DFT-HSE06 predicts that BeZn4Se4Te in Cm has a mean atomic volume of 22.9 Å3/atom.